DFT results

compound, space group, case, functional, remark, result, measured
tetragonal Sc₄PTe₄, "I4/m, #87", -, r2SCAN, -, computed bandgap energy 0.00 eV, -
trigonal UAs₂O₆, "P3̄m1, #164", -, PBEsol, doubtful, directionally averaged hole effective mass (harmonic mean) 1.372 m_e, -
orthorhombic silver indium telluride (AgInTe₂), "Pmc2₁, #26", -, PBEsol, -, optical reflectivity at a wavelength of 589 nm 34.49 %; refractive index at 589 nm 3.648; 589 nm extinction coefficient 0.820; refractive index at 193 nm 1.192; 193 nm extinction coefficient 2.010, "AgInTe2 (chalcopyrite, I-42d): refractive index = 3.4"
tetragonal Ta₆WPd, "I4/mmm, #139", -, SevenNet-0 (machine-learned potential), -, ΔEf -0.15 eV per atom, -
cubic NaAg₂AlF₆, "Fm3̄m, #225", -, r2SCAN, doubtful, directionally averaged hole effective mass (harmonic mean) 3.506 m_e, -
rhombohedral magnesium thioaluminate (MgAl₂S₄), "R3̄m, #166", -, vdW-DF3-opt2, doubtful, average electron effective mass 0.26 m_e, -
triclinic Hf₅ZrSe₈, "P1, #1", -0.5% uniaxial strain along [001], PBEsol, -, mean atomic volume 21.2 Å3/atom, -
orthorhombic Sc₆Ni₂Ru₃, "Immm, #71", -, PBEsol, -, lowest Γ-point phonon frequency excluding acoustic modes (imaginary reported as negative) 96.66 cm^-1, -
In2GaAlO6, Cm, +0.5% biaxial strain in the (010) plane, PBEsol, -, mean atomic volume 11.7 Å3/atom, -
trigonal Hg₂ZnSeTe₂, "P3m1, #156", -, PBEsol, -, mean atomic volume 30.4 Å3/atom, -
monoclinic C₄HAs₅, "P2₁/c, #14", -, r2SCAN+D3(BJ), -, average As-site bond length (first coordination sphere) 2.109 angstrom, -
monoclinic CdHgZn₆Te₈, "Cm, #8", -, r2SCAN, -, minimum first-shell distance around Cd 2.779 angstrom; distance from Cd to its farthest first-shell neighbor 2.818 angstrom, -
trigonal Zn₄SnSiO₈, "P3m1, #156", -, DD-RSH-CAM, -, computed bandgap energy 4.54 eV, -
triclinic Li₄Bi₂Al₂Se₃S₅, "P1, #1", on the lattice of Li4Tl2Al2Se3S5, HSE06, -, computed Eg (direct) 2.413 eV, -
monoclinic PdNi₂AuIn₆, "Pm, #6", -, SevenNet-0 (machine-learned potential), -, mean atomic volume 20.0 Å3/atom, -
orthorhombic TaAu₅, "Cmmm, #65", -, HSE06, without LO-TO splitting, highest phonon wavenumber at q = 0 (without LO–TO splitting) 143 cm^-1, -